formula & space group & system & theory & remark & result & expt. \\
\hline
Ruddlesden–Popper Sr3Ti2O7 & - & -3% biaxial strain in the (110) plane & HSE06 & - & calculated band gap 3.4 eV & unstrained Sr3Ti2O7 (layered perovskite, I4/mmm): band gap 3.2 eV \\
InSnCrCl6 & P3 & +4.5% shear strain between [1-100] and [11-20] & HSE06 & doubtful & hole mass (harmonic mean over directions) 1.933 m_e & - \\